Relaxed structures from a DFT study of Ti substituting for Ru at the coincidence interface of RuAl(110) with Si-terminated 3C-SiC(111)

They can include metastable forms and reference structures, such as a clean host or a free molecule. Learned potentials proposed many of the starting structures, and made any amorphous part.

A periodic cell (Al78C80Ru77Si80Ti), relaxed in r2SCAN with the first 66 atoms held:
316
Lattice="-8.9482 8.4365 0 -5.9655 -12.6547 0 -0.5415 -0.1772 22.9711" pbc="T T T"
Si -8.289 -10.577 20.204
Si -5.266 -9.76 20.234
Si -10.53 -8.459 20.198
Si -4.512 -6.818 20.2
Si -12.781 -6.377 20.186
Si -9.772 -5.571 20.23
Si -6.78 -4.674 20.187
Si -14.988 -4.277 20.176
Si -3.815 -3.89 20.176
Si -11.979 -3.455 20.225
Si -9.026 -2.583 20.207
Si -6.049 -1.75 20.206
Si -3.044 -0.958 20.249
Si -11.249 -0.465 20.199
Si -8.294 0.38 20.213
Si -5.274 1.254 20.211
Si -10.504 2.497 20.154
Si -7.533 3.328 20.23
Si -9.776 5.386 20.202
Si -7.515 -7.658 20.253
C -7.003 -9.369 20.807
C -9.242 -7.257 20.842
C -3.278 -5.556 20.793
C -11.516 -5.171 20.834
C -8.513 -4.281 20.769
C -5.529 -3.414 20.829
C -2.553 -2.675 20.818
C -10.742 -2.168 20.755
C -12.961 -0.067 20.777
C -10.011 0.809 20.804
C -7.011 1.589 20.839
C -9.258 3.713 20.79
C -6.299 4.602 20.774
C -8.579 6.693 20.828
C -6.235 -6.356 20.936
C -13.73 -3.068 20.883
C -7.768 -1.312 20.882
C -4.812 -0.457 20.858
C -1.851 0.372 20.894
C -4.04 2.533 20.858
Ru -6.372 -0.106 22.499
Ru -6.388 -4.475 22.636
Ru -15.377 -4.432 22.608
Ru -3.488 -0.151 22.619
Ru -9.481 -8.559 22.699
Ru -6.478 -8.618 22.744
Ru -3.326 -4.41 22.695
Ru -9.369 -4.341 22.678
Ru -9.439 -0.077 22.74
Al -11.008 1.851 22.734
Al -10.937 -6.439 22.801
Ru -12.351 -4.352 22.76
Al -4.968 -2.362 22.795
Al -2.024 -2.256 22.817
Al -10.909 -2.214 22.808
Al -7.884 -2.237 22.832
Al -7.847 1.945 22.787
Ru -6.439 4.141 22.818
Al -7.944 6.161 22.79
Al -7.885 -10.7 22.891
Al -7.975 -6.51 22.857
Al -4.991 -6.472 22.894
Al -13.923 -2.303 22.874
Ru -12.575 -0.149 22.872
Al -4.851 2.02 22.853
Ru -9.382 3.953 22.886
Al -7.371 -4.187 1.827
Al -4.395 -4.207 1.835
Ru -5.884 -2.088 1.834
Al -4.422 0.016 1.85
Ru -5.878 2.123 1.849
Ru -8.904 2.174 1.815
Ru -8.887 6.318 1.828
Ru -5.907 -10.546 1.906
Al -10.321 -8.414 1.904
Al -7.416 -8.412 1.861
Ru -11.861 -6.306 1.892
Ru -8.897 -6.273 1.887
Ru -5.921 -6.307 1.932
Al -13.363 -4.203 1.896
Al -10.404 -4.172 1.909
Ru -11.873 -2.058 1.885
Ru -8.87 -2.088 1.857
Ru -2.938 -2.067 1.857
Al -10.334 0.017 1.904
Al -7.377 0.026 1.857
Al -1.403 -0.001 1.885
Ru -11.872 2.097 1.901
Ru -2.897 2.095 1.9
Al -10.461 4.248 1.948
Al -4.483 -8.423 1.986
Al -7.351 4.243 1.983
Al -7.378 -10.547 4.023
Ru -8.864 -8.429 3.986
Ru -5.933 -8.424 4.026
Al -10.366 -6.309 3.997
Al -7.41 -6.304 4.02
Al -4.415 -6.319 4.04
Ru -14.856 -4.213 3.987
Ru -11.884 -4.201 3.99
Ru -8.876 -4.19 3.966
Ru -5.899 -4.197 3.963
Ru -2.956 -4.206 3.998
Al -13.37 -2.09 4.022
Al -10.384 -2.084 3.99
Al -7.388 -2.085 3.978
Al -4.409 -2.09 3.993
Al -1.444 -2.101 3.974
Ru -11.87 0.026 4.013
Ru -8.882 0.026 3.972
Ru -5.901 0.012 3.954
Ru -2.917 0.006 3.987
Al -10.38 2.128 4.005
Al -7.418 2.127 3.961
Al -4.403 2.117 3.993
Ru -8.91 4.228 3.985
Ru -5.882 4.225 3.99
Al -7.408 6.332 3.981
Al -10.369 -4.196 6.044
Al -7.42 4.229 6.042
Al -10.358 -8.435 6.068
Al -7.401 -8.432 6.13
Al -4.423 -8.411 6.121
Ru -11.868 -6.31 6.069
Ru -8.884 -6.316 6.121
Ru -5.919 -6.323 6.148
Al -13.397 -4.204 6.09
Al -7.403 -4.205 6.068
Al -4.42 -4.216 6.114
Ru -11.885 -2.076 6.125
Ru -8.902 -2.089 6.086
Ru -5.901 -2.115 6.094
Ru -2.918 -2.108 6.13
Al -10.387 0.021 6.103
Al -7.395 0.002 6.07
Al -4.409 -0.005 6.069
Al -1.425 0.005 6.122
Ru -8.896 2.117 6.118
Ru -5.928 2.106 6.058
Ru -2.907 2.096 6.101
Al -10.396 4.221 6.099
Ru -8.921 6.332 6.084
Ru -5.905 -10.53 6.157
Ru -11.869 2.135 6.15
Ru -11.859 -4.196 8.126
Al -7.41 -2.114 8.139
Al -4.438 2.1 8.081
Ru -5.932 4.218 8.107
Al -7.425 6.329 8.081
Ru -8.904 -8.444 8.197
Al -10.388 -6.326 8.188
Ru -5.942 -4.261 8.207
Ru -8.917 -4.22 8.155
Al -10.406 -2.065 8.203
Al -4.409 -2.148 8.22
Al -1.447 -2.118 8.247
Ru -8.882 0.026 8.194
Ru -5.882 -0.024 8.154
Ru -2.947 -0.035 8.237
Ru -11.888 0.079 8.248
Al -7.376 2.092 8.22
Ru -8.886 4.229 8.21
Al -7.408 -10.558 8.252
Ru -5.912 -8.397 8.269
Al -7.441 -6.341 8.289
Al -4.431 -6.309 8.296
Ru -14.865 -4.271 8.297
Ru -2.91 -4.21 8.269
Al -13.347 -2.064 8.269
Al -10.362 2.125 8.298
Al -10.502 -8.332 10.121
Al -7.442 -8.519 10.209
Ru -12.146 -6.291 10.211
Al -10.38 -4.176 10.209
Al -7.538 -4.215 10.19
Al -4.489 -4.212 10.162
Al -13.157 -3.978 10.18
Al -7.296 0.004 10.195
Al -10.382 0.095 10.226
Al -7.327 4.106 10.152
Al -10.269 4.157 10.218
Al -4.445 -8.451 10.29
Ru -8.882 -2.084 10.266
Ru -5.979 -2.146 10.273
Al -4.45 -0.175 10.277
Al -1.586 0.119 10.279
Ru -5.695 2.051 10.309
Ru -5.89 -10.578 10.39
Ru -9.036 -6.32 10.425
Ru -3.074 2.143 10.369
Ru -11.758 -2.001 10.463
Ru -8.774 2.05 10.538
Ru -11.967 2.194 10.648
Ti -8.687 6.568 10.61
Ru -6.085 -6.299 10.821
Ru -2.827 -2.26 10.869
Si -12.67 -6.363 12.541
Si -10.394 2.404 12.539
Si -8.295 -10.528 12.617
Si -5.359 -9.766 12.601
Si -4.502 -6.825 12.61
Si -9.753 -5.484 12.603
Si -15.009 -4.157 12.63
Si -11.988 -3.295 12.644
Si -9.033 -2.526 12.619
Si -6.065 -1.649 12.583
Si -11.311 -0.577 12.644
Si -5.347 1.329 12.629
Si -7.604 3.261 12.617
Si -10.556 -8.509 12.68
Si -7.574 -7.575 12.661
Si -6.784 -4.62 12.68
Si -3.852 -3.777 12.655
Si -3.101 -0.764 12.721
Si -8.328 0.494 12.661
Si -9.817 5.405 12.661
C -3.272 -5.503 13.133
C -8.537 6.722 13.119
C -6.275 -6.342 13.205
C -11.496 -5.046 13.247
C -2.588 -2.52 13.221
C -7.066 -9.269 13.297
C -9.31 -7.201 13.27
C -8.516 -4.226 13.294
C -5.552 -3.365 13.294
C -13.74 -2.976 13.33
C -7.787 -1.239 13.271
C -4.831 -0.385 13.293
C -13.035 -0.069 13.28
C -1.818 0.441 13.314
C -10.073 0.745 13.318
C -9.308 3.751 13.313
C -6.329 4.583 13.255
C -10.722 -2.162 13.415
C -7.051 1.661 13.386
C -4.057 2.507 13.359
Si -3.292 -5.535 15.108
Si -11.508 -5.078 15.142
Si -6.307 4.596 15.149
Si -8.535 6.713 15.103
Si -7.055 -9.293 15.181
Si -9.289 -7.202 15.179
Si -6.281 -6.364 15.157
Si -8.529 -4.236 15.176
Si -5.555 -3.388 15.173
Si -13.753 -2.98 15.189
Si -2.59 -2.543 15.167
Si -10.753 -2.149 15.24
Si -7.791 -1.27 15.168
Si -4.821 -0.414 15.181
Si -13.018 -0.054 15.166
Si -1.825 0.417 15.192
Si -10.038 0.782 15.184
Si -7.045 1.663 15.222
Si -4.057 2.509 15.22
Si -9.293 3.755 15.175
C -5.031 -5.102 15.738
C -6.542 -10.987 15.808
C -8.774 -8.879 15.831
C -5.794 -8.048 15.797
C -11.027 -6.78 15.774
C -8.017 -5.945 15.774
C -13.262 -4.691 15.765
C -10.257 -3.85 15.835
C -7.278 -2.975 15.798
C -4.307 -2.123 15.787
C -12.504 -1.731 15.823
C -1.322 -1.302 15.76
C -9.509 -0.883 15.837
C -6.54 -0.029 15.835
C -3.553 0.811 15.833
C -11.775 1.224 15.771
C -8.796 2.066 15.808
C -5.796 2.926 15.827
C -11.037 4.189 15.752
C -8.044 5.026 15.765
Si -6.541 -10.994 17.691
Si -8.775 -8.881 17.714
Si -5.787 -8.061 17.701
Si -11.025 -6.79 17.674
Si -8.022 -5.955 17.687
Si -5.039 -5.113 17.654
Si -13.258 -4.689 17.665
Si -10.264 -3.849 17.712
Si -7.282 -2.986 17.685
Si -4.306 -2.145 17.687
Si -12.499 -1.733 17.701
Si -1.324 -1.318 17.678
Si -9.515 -0.882 17.701
Si -6.54 -0.029 17.711
Si -3.556 0.807 17.712
Si -11.765 1.214 17.668
Si -8.779 2.061 17.686
Si -5.793 2.927 17.698
Si -11.029 4.173 17.661
Si -8.039 5.011 17.67
C -8.273 -10.589 18.326
C -5.281 -9.763 18.325
C -10.512 -8.468 18.305
C -7.507 -7.628 18.341
C -4.545 -6.794 18.302
C -12.771 -6.376 18.293
C -9.763 -5.548 18.322
C -6.767 -4.692 18.286
C -15.002 -4.262 18.293
C -3.811 -3.844 18.277
C -12.013 -3.44 18.315
C -9.002 -2.577 18.32
C -6.033 -1.727 18.322
C -3.058 -0.896 18.338
C -11.25 -0.467 18.295
C -8.272 0.374 18.327
C -5.282 1.235 18.33
C -10.52 2.479 18.273
C -7.53 3.316 18.312
C -9.775 5.425 18.288

A periodic cell (Al78C80Ru77Si80Ti), relaxed in r2SCAN with the first 66 atoms held:
316
Lattice="-8.9482 8.4365 0 -5.9655 -12.6547 0 -0.5415 -0.1772 22.9711" pbc="T T T"
Si -8.289 -10.577 20.204
Si -5.266 -9.76 20.234
Si -10.53 -8.459 20.198
Si -4.512 -6.818 20.2
Si -12.781 -6.377 20.186
Si -9.772 -5.571 20.23
Si -6.78 -4.674 20.187
Si -14.988 -4.277 20.176
Si -3.815 -3.89 20.176
Si -11.979 -3.455 20.225
Si -9.026 -2.583 20.207
Si -6.049 -1.75 20.206
Si -3.044 -0.958 20.249
Si -11.249 -0.465 20.199
Si -8.294 0.38 20.213
Si -5.274 1.254 20.211
Si -10.504 2.497 20.154
Si -7.533 3.328 20.23
Si -9.776 5.386 20.202
Si -7.515 -7.658 20.253
C -7.003 -9.369 20.807
C -9.242 -7.257 20.842
C -3.278 -5.556 20.793
C -11.516 -5.171 20.834
C -8.513 -4.281 20.769
C -5.529 -3.414 20.829
C -2.553 -2.675 20.818
C -10.742 -2.168 20.755
C -12.961 -0.067 20.777
C -10.011 0.809 20.804
C -7.011 1.589 20.839
C -9.258 3.713 20.79
C -6.299 4.602 20.774
C -8.579 6.693 20.828
C -6.235 -6.356 20.936
C -13.73 -3.068 20.883
C -7.768 -1.312 20.882
C -4.812 -0.457 20.858
C -1.851 0.372 20.894
C -4.04 2.533 20.858
Ru -6.372 -0.106 22.499
Ru -6.388 -4.475 22.636
Ru -15.377 -4.432 22.608
Ru -3.488 -0.151 22.619
Ru -9.481 -8.559 22.699
Ru -6.478 -8.618 22.744
Ru -3.326 -4.41 22.695
Ru -9.369 -4.341 22.678
Ru -9.439 -0.077 22.74
Al -11.008 1.851 22.734
Al -10.937 -6.439 22.801
Ru -12.351 -4.352 22.76
Al -4.968 -2.362 22.795
Al -2.024 -2.256 22.817
Al -10.909 -2.214 22.808
Al -7.884 -2.237 22.832
Al -7.847 1.945 22.787
Ru -6.439 4.141 22.818
Al -7.944 6.161 22.79
Al -7.885 -10.7 22.891
Al -7.975 -6.51 22.857
Al -4.991 -6.472 22.894
Al -13.923 -2.303 22.874
Ru -12.575 -0.149 22.872
Al -4.851 2.02 22.853
Ru -9.382 3.953 22.886
Al -7.368 -4.174 1.828
Al -4.386 -4.194 1.835
Ru -5.878 -2.073 1.833
Al -4.419 0.029 1.849
Ru -8.898 2.191 1.818
Ru -8.882 6.331 1.835
Ru -5.903 -10.538 1.909
Al -10.319 -8.402 1.904
Al -7.414 -8.402 1.863
Ru -11.859 -6.294 1.895
Ru -8.896 -6.261 1.886
Ru -5.915 -6.295 1.927
Al -13.358 -4.194 1.9
Al -10.402 -4.161 1.91
Ru -8.868 -2.075 1.856
Ru -2.931 -2.053 1.86
Ru -11.871 -2.05 1.887
Al -10.331 0.029 1.906
Al -7.372 0.037 1.856
Al -1.393 0.009 1.889
Ru -11.863 2.114 1.901
Ru -5.876 2.138 1.853
Ru -2.893 2.106 1.904
Al -4.474 -8.411 1.986
Al -10.45 4.266 1.954
Al -7.348 4.259 1.988
Al -7.368 -10.523 4.03
Ru -8.862 -8.404 3.989
Ru -5.922 -8.407 4.021
Al -10.378 -6.283 3.998
Al -7.396 -6.279 4.005
Al -4.398 -6.292 4.025
Ru -14.841 -4.195 3.998
Ru -11.878 -4.178 3.999
Ru -8.874 -4.165 3.964
Ru -5.885 -4.167 3.953
Ru -2.938 -4.177 4.001
Al -13.357 -2.066 4.028
Al -10.376 -2.058 3.991
Al -7.382 -2.058 3.973
Al -4.391 -2.062 3.997
Al -1.419 -2.076 3.995
Ru -11.86 0.049 4.018
Ru -5.892 0.042 3.956
Ru -2.904 0.031 3.986
Ru -8.872 0.058 3.972
Al -4.4 2.142 4.001
Al -10.365 2.155 4.011
Al -7.408 2.155 3.973
Ru -8.893 4.258 4.002
Ru -5.876 4.252 3.997
Al -7.4 6.356 3.999
Al -7.385 -4.161 6.041
Al -10.366 -8.395 6.082
Al -7.376 -8.398 6.117
Al -4.42 -8.384 6.122
Ru -11.877 -6.273 6.107
Ru -8.88 -6.279 6.077
Ru -5.888 -6.28 6.113
Al -13.366 -4.17 6.115
Al -10.367 -4.162 6.055
Al -4.402 -4.164 6.102
Ru -5.888 -2.055 6.08
Ru -2.884 -2.071 6.143
Ru -11.864 -2.041 6.136
Ru -8.89 -2.047 6.085
Al -4.389 0.038 6.07
Al -1.413 0.037 6.116
Al -10.365 0.065 6.098
Al -7.39 0.053 6.076
Ru -2.899 2.137 6.104
Ru -11.858 2.172 6.148
Ru -8.88 2.176 6.138
Ru -5.919 2.153 6.077
Al -10.372 4.263 6.112
Al -7.388 4.269 6.079
Ru -8.882 6.364 6.149
Ru -5.886 -10.51 6.158
Ru -8.882 -4.154 8.127
Al -7.402 -2.033 8.134
Al -4.43 2.163 8.092
Al -7.403 -10.527 8.232
Ru -8.88 -8.395 8.175
Al -10.34 -6.269 8.163
Al -7.413 -6.274 8.152
Ru -11.832 -4.161 8.174
Ru -5.932 -4.189 8.177
Al -4.389 -2.089 8.2
Al -10.382 -2.013 8.22
Ru -5.861 0.041 8.151
Ru -2.918 -0.001 8.244
Ru -11.871 0.124 8.233
Ru -8.877 0.096 8.2
Al -7.353 2.17 8.246
Ru -8.852 4.29 8.244
Ru -5.911 4.297 8.176
Ru -5.907 -8.35 8.28
Al -4.426 -6.258 8.269
Ru -14.849 -4.198 8.255
Ru -2.886 -4.163 8.259
Al -1.406 -2.067 8.342
Al -13.318 -2.042 8.274
Al -10.353 2.187 8.305
Al -7.381 6.405 8.29
Al -10.379 -8.322 10.146
Al -4.475 -4.105 10.111
Al -7.507 -8.611 10.214
Al -13.246 -4.085 10.187
Al -10.279 -4.08 10.182
Al -7.508 -4.041 10.186
Al -10.414 0.128 10.232
Al -7.27 0.077 10.187
Al -10.256 4.224 10.223
Al -7.333 4.288 10.22
Al -4.359 -8.458 10.273
Ru -8.822 -6.25 10.344
Ru -5.947 -2.068 10.252
Ru -8.864 -1.98 10.293
Al -4.435 -0.121 10.277
Al -1.472 0.069 10.268
Ru -5.693 2.13 10.336
Ru -5.87 -10.503 10.366
Ru -11.801 -6.249 10.37
Ru -3.049 2.083 10.351
Ru -11.787 -2.045 10.457
Ru -8.784 2.099 10.531
Ti -6.227 -6.285 10.707
Ru -3.139 -6.169 10.68
Ru -2.868 -2.26 10.844
Ru -8.793 6.551 10.786
Si -10.411 2.395 12.534
Si -8.309 -10.556 12.614
Si -5.366 -9.781 12.601
Si -7.609 -7.627 12.644
Si -4.478 -6.873 12.643
Si -12.738 -6.414 12.567
Si -9.739 -5.558 12.557
Si -15.009 -4.215 12.634
Si -3.864 -3.797 12.635
Si -11.998 -3.316 12.615
Si -9.045 -2.554 12.62
Si -6.071 -1.664 12.579
Si -11.32 -0.61 12.643
Si -5.356 1.315 12.634
Si -7.62 3.234 12.617
Si -10.578 -8.528 12.689
Si -6.811 -4.614 12.653
Si -3.125 -0.786 12.713
Si -8.342 0.457 12.656
Si -9.814 5.424 12.667
C -3.276 -5.517 13.141
C -6.271 -6.369 13.15
C -11.506 -5.089 13.176
C -2.595 -2.537 13.212
C -8.527 6.701 13.179
C -7.076 -9.306 13.304
C -9.325 -7.24 13.306
C -8.54 -4.259 13.287
C -5.559 -3.379 13.293
C -13.752 -3.008 13.307
C -7.798 -1.268 13.273
C -4.846 -0.398 13.297
C -13.034 -0.109 13.306
C -1.824 0.407 13.296
C -10.086 0.727 13.304
C -9.325 3.749 13.298
C -6.356 4.551 13.266
C -10.733 -2.193 13.408
C -7.07 1.632 13.381
C -4.069 2.487 13.368
Si -6.295 -6.38 15.122
Si -3.305 -5.546 15.111
Si -11.517 -5.111 15.119
Si -8.541 6.692 15.138
Si -7.064 -9.316 15.182
Si -9.299 -7.228 15.185
Si -8.543 -4.26 15.164
Si -5.562 -3.402 15.165
Si -13.761 -3.002 15.18
Si -2.601 -2.559 15.161
Si -10.764 -2.171 15.234
Si -7.8 -1.292 15.168
Si -4.831 -0.43 15.182
Si -13.025 -0.076 15.179
Si -1.83 0.396 15.185
Si -10.05 0.766 15.176
Si -7.058 1.643 15.219
Si -4.065 2.491 15.224
Si -9.307 3.742 15.168
Si -6.325 4.576 15.16
C -5.044 -5.119 15.731
C -6.547 -11.01 15.806
C -8.781 -8.902 15.841
C -5.804 -8.062 15.791
C -11.04 -6.801 15.774
C -8.027 -5.963 15.77
C -13.263 -4.709 15.759
C -10.273 -3.875 15.821
C -7.29 -2.996 15.791
C -4.315 -2.137 15.787
C -12.513 -1.754 15.823
C -1.331 -1.32 15.762
C -9.521 -0.9 15.83
C -6.551 -0.046 15.835
C -3.558 0.793 15.832
C -11.783 1.21 15.771
C -8.808 2.052 15.8
C -5.807 2.906 15.827
C -11.047 4.175 15.751
C -8.057 5.005 15.777
Si -5.047 -5.124 17.647
Si -6.545 -11.006 17.689
Si -8.778 -8.893 17.717
Si -5.794 -8.068 17.695
Si -11.032 -6.8 17.674
Si -8.025 -5.965 17.681
Si -13.259 -4.699 17.666
Si -10.272 -3.864 17.706
Si -7.288 -2.999 17.68
Si -4.312 -2.155 17.685
Si -12.505 -1.746 17.701
Si -1.33 -1.328 17.681
Si -9.522 -0.892 17.697
Si -6.546 -0.04 17.71
Si -3.559 0.796 17.712
Si -11.771 1.206 17.667
Si -8.787 2.051 17.683
Si -5.799 2.916 17.699
Si -11.036 4.164 17.66
Si -8.047 4.998 17.678
C -8.276 -10.6 18.327
C -5.287 -9.771 18.323
C -10.517 -8.478 18.305
C -7.511 -7.637 18.342
C -4.551 -6.802 18.301
C -12.776 -6.385 18.294
C -9.768 -5.558 18.32
C -6.772 -4.701 18.286
C -15.004 -4.272 18.291
C -3.817 -3.854 18.276
C -12.017 -3.45 18.316
C -9.01 -2.588 18.314
C -6.039 -1.737 18.321
C -3.063 -0.905 18.339
C -11.256 -0.476 18.293
C -8.278 0.365 18.324
C -5.286 1.225 18.329
C -10.526 2.471 18.272
C -7.536 3.305 18.314
C -9.781 5.417 18.29
